Calculated properties

When Hf0.5Zr0.5O2:V,N (P21/c monoclinic) with 6.25% cation-site V and 3.12% anion-site N (zero pressure, one Hf15Zr15V2O62N2 SQS) is calculated with r2SCAN+rVV10, the O effective coordination number is 3.4, the mean bond length of oxygen atoms is 2.124 Å, the N effective coordination number is 1.0 and the mean bond length of nitrogen atoms is 1.617 Å.